When Co<sub>2</sub>Pd<sub>2</sub>Ni<sub>3</sub> (Cm) is calculated with OFR2, the net magnetic moment μ is 0.91 μB/atom.

We ran optPBE-vdW on ZrVSe<sub>4</sub> (P2/m) and found that its net magnetic moment μ is 0.18 μB/atom.

We ran TM on Ag<sub>2</sub>MnGaSe<sub>4</sub> (Ama2) and found that its net magnetic moment μ is 0.53 μB/atom.

We ran DFT (r2SCAN) on La<sub>3</sub>TiAl<sub>2</sub>O<sub>9</sub> (P-3m1) and found that its net magnetic moment μ is 0.07 μB/atom.